According to HISS, MnSiO₃ in R3̄ has a magnetic moment of 0.0 μB/atom.

According to PET-OMat-S (machine-learned potential), ZnCu₇ in Fm3̄m (remark: without LO-TO splitting) has a highest zone-center phonon of 244 cm-1.

At the PBEsol+SOC level, Fe₂Ni₃Cu in P4/mmm shows a magnetic moment of 1.1 μB/atom.

According to PBEsol, Cs2Na2OIBr in I4mm (remark: without LO-TO splitting) has a highest zone-center phonon of 294 cm-1.

At the PBEsol level, GaGeO3 in P-31m shows an electron effective mass of 0.26 m_e.

At the HSE06 level, TaNiGe₂ in P4/mmm (remark: without LO-TO splitting) shows a highest zone-center phonon of 199 cm-1.

At the rVV10 level, BiSbAlS4Cl in Cm shows a formation energy of -0.8 eV/atom.

According to SOGGA, TiTa₂W in Immm has a density of states within about 0.4 eV of the Fermi level of 1.173 states/eV per atom.

According to PBEsol, V₂Rh₃ in Immm (at 8 GPa) has a volume of 13 Å³/atom.

According to r²SCAN, PdGe₂ in Pnnm has a lowest optical phonon at the zone centre (negative if imaginary) of 59.93 cm⁻¹.

At the HISS level, Rb₃NaH₄Po₄ in Imm2 shows a volume of 32 Å³/atom.

According to PBEsol, NbMoPt₆Zn₄ in I4/mmm has a volume of 14 Å³/atom.

According to HSE06, Ti₄CN₃ in Amm2 has a calculated band gap of 0.0 eV.

According to HSE06, BaTiMnBi₂O in Pmmm (remark: doubtful) has a calculated band gap of 0.0 eV.

At the MN15-L level, MgAgVO₄ in I4̄ shows a hole mass (harmonic mean over directions) of 2.163 m_e.

According to HSE06, VSb₄ in C2/c (remark: doubtful: it relaxed to a cell whose proportions differ from the given one's by over 8%) has a formation energy of -0.2 eV/atom.

According to PBEsol, Nb₄Ir in I4/m (remark: without LO-TO splitting) has a highest zone-center phonon of 266 cm-1.

According to PBEsol, InP in I4/m (at 1 GPa) has a change in volume of -1.929 %.

According to r²SCAN, HgInSbS in Cm has a highest zone-centre vibration of the computed cell of 289.6 cm⁻¹.

At the r²SCAN level, Mg₂Zn₃S₃Te₂ in R3m (+1% [11̄00] uniaxial strain) shows a volume of 25 Å³/atom.

At the LDA level, GdCo₂Ge₂ in I4/mmm (remark: not the ground state) shows a magnetic moment of 1.4 μB/atom.

At the TASK level, InGeCrF6 in P3 (-1.5% uniaxial strain along [11-20]) shows a largest spin moment on one atom of 3.054 μB.

At the PBEsol level, CdHgTe2 in P-4m2 shows a volume of 34 Å³/atom.

At the r2SCAN+D3(BJ) level, K2NiF4-type Rb₂MgF₄ in I4/mmm shows a calculated band gap of 7.3 eV.